Crystal & Symmetry & Case & Functional & Remark & Result \\
\hline
Au-Ag-Al compound Au$_{2}$Ag$_{5}$Al & Pbam, #55 & neutral gold vacancy, 32-atom cell, chemical potentials of the pure elements & PET-MAD-S 1.6 (machine-learned potential) & - & formation energy 1.26 eV \\
magnesium gallium tin arsenide MgGa$_{2}$SnAs$_{4}$ & I$\bar{4}$2m, #121 & thallium substituting for gallium, 1 in every 8 substituted & vdW-DF-cx & doubtful: it includes the strain energy of another functional's geometry & substitution energy 1.02 eV \\
Sr-Ca-Al compound SrCa$_{2}$Al & - & slab cut parallel to the (110) plane, ~8 Å thick, indexed on the ordered crystal's axes, outermost Ca replaced by Y & r²SCAN & - & density of states within about 0.2 eV of the Fermi level 1.155 states/eV per atom \\
(100) trirutile NiSb$_{2}$O$_{6}$ surface & - & film thickness 7.0 Å & PBEsol+DMFT & - & largest lasting moment of a d shell in the paramagnet 1.888 μB; largest instantaneous moment of a d shell 1.921 μB \\
Al$_{7}$P$_{3}$As$_{3}$Sb & Imm2, #44 & neutral arsenic vacancy (site 3 of 3), 28 atoms per supercell & optB88-vdW & doubtful & net spin moment of the cell 0.488 μB; largest spin moment on one atom 0.034 μB \\
LaIrPdSb2 & Cmme & Pb substituting for Sb (4-fold site), 1 in 12 & PBEsol & - & substitution energy 1.19 eV \\
calcium magnesium rhodium arsenide Ca$_{2}$MgRh$_{4}$As$_{3}$ & P$\bar{4}$m2, #115 & phosphorus substituting for arsenic (4-fold site), 1 in every 12 substituted & PBEsol & doubtful: the cell isn't fully relaxed & substitution energy -0.61 eV \\
yttrium silver telluride YAgTe$_{2}$ & P$\bar{4}$2$_{1}$m, #113 & - & BEEF-vdW & - & bulk modulus 39 GPa \\
Mg3RhAg2 & P-3m1 & - & r²SCAN & - & lattice constant a 4.547 Å; lattice constant c 11.21 Å; density 6.480 g/cm³; mean distance to the nearest neighbour 2.741 Å; shortest distance between two atoms 2.707 Å \\
SnPbSi6C4Ge4 & Amm2 & - & r²SCAN & - & density 5.155 g/cm³; mean distance to the nearest neighbour 2.088 Å; lattice constant c 10.70 Å; mean distance from Sn to its 4 nearest neighbours 2.579 Å; mean distance from Pb to its 4 nearest neighbours 2.661 Å \\
Ta-Au-Cu compound TaAu$_{2}$Cu & - & slab cut parallel to the (110) plane, around 8 angstroms thick, outermost gold swapped out for lithium & PBEsol & - & mean distance to the nearest neighbour 2.574 Å; height between the outermost atoms 6.042 Å; distance from a replaced site to the nearest atom of the rest of the film 2.585 Å \\
Y-Fe-Ga compound Y$_{2}$FeGa$_{6}$ & - & slab cut parallel to the (111) plane, with a thickness of about 15 Å, orientation given in the ordered crystal's own axes & SOGGA & doubtful & theoretical band gap 0.00 eV \\
Rh-Co compound Rh$_{3}$Co$_{7}$ & Amm2, #38 & (110) facet, film thickness 5.8 Å & PBEsol & - & density of states within about 0.2 eV of the Fermi level 1.124 states/eV per atom; spin polarisation near the Fermi level -44.86 %; largest spin moment on one atom 2.020 μB \\
La-Y-Al compound La$_{6}$YAl & P4/mmm, #123 & neutral lanthanum vacancy (next to 8 La and 4 Y), 32-atom cell, chemical potentials of the pure elements & r²SCAN & - & formation energy 1.65 eV \\
francium hafnium telluride Fr$_{4}$HfTe$_{4}$ & I$\bar{4}$2m, #121 & (110) facet, film thickness 5.5 Å & PBEsol & - & theoretical smallest direct gap 1.875 eV \\
Cd$_{3}$Pb$_{3}$S$_{4}$Se$_{2}$ & Cm, #8 & neutral antisite sulfur on the selenium sublattice (next to 3 Cd and 1 Pb), 36 atoms per supercell & r²SCAN & - & mean outward shift of the defect site's first shell of neighbours -0.084 Å; largest shift of a host atom 0.123 Å \\